{"compound": "BC(ads) on Rh(111)", "method": "rev-vdW-DF2", "shortest interfacial B–Rh bond, adsorbate B to surface Rh [Å]": 2.00, "shortest interfacial C–Rh bond, adsorbate C to surface Rh [Å]": 1.93, "r(B–C) within the adsorbate [Å]": 1.53}